Simulation summary

| formula | symmetry | method | result |
|---|---|---|---|
| Hf2IrAu3 | P4mm | r2SCAN | free-carrier plasma frequency 3.54 eV; v_F,rms 4.47 ×10⁵ m/s; electrical resistivity times electron MFP 18.4 ×10⁻¹⁶ Ω m²; minimum plasma frequency 2.20 eV; highest plasma frequency ω_p in any direction 4.05 eV; product of resistivity and electron mean free path along the most favourable axis 14.5 ×10⁻¹⁶ Ω m² |
| RbYHgTe3 | Cmcm, no. 63 | r2SCAN+rVV10 | mean net atomic charge of Rb from Bader analysis 0.80 e; mean net atomic charge of Y from Bader analysis 1.88 e; mean net atomic charge of Hg from Bader analysis 0.00 e; mean net atomic charge of Te from Bader analysis -0.90 e |
| AuCu3-type ScPd3 | - | r2SCAN | N_3d(E_F) of Sc in states/(eV·Sc atom) 0.39; N_4d(E_F) of Pd in states/(eV·Pd atom) 0.48 |
| Tl2UTe2O8 | P-1, no. 2 | r2SCAN | elastic modulus c44 11.6 GPa; elastic modulus c55 19.9 GPa; elastic modulus c66 16.6 GPa; elastic modulus c14 1.4 GPa; elastic modulus c15 5.0 GPa; elastic modulus c16 9.9 GPa |
| CaCu2Zn5 | Immm | r2SCAN | perceptual lightness L* 93; a* -2; colour coordinate b* 7; C*_ab 7 |
| HgInSeCl | P3m1, no. 156 | r2SCAN+rVV10 | valence-band hole effective mass within the ab plane 0.85 m_0; effective hole mass along the crystallographic c axis 1.2 m_0 |
| FrCmCl4 | P-1, no. 2 | r2SCAN+rVV10 | hole effective mass at 8° from [110] 3.6 m_0; hole effective mass at 8° from [1−10] 7.8 m_0; hole effective mass at 8° from the c* axis 20 m_0 |
| LaNiNpO6 | P-31c | r2SCAN+U | absolute value of the spin moment μ_S at the Ni site (SOC included) 1.67 μ_B |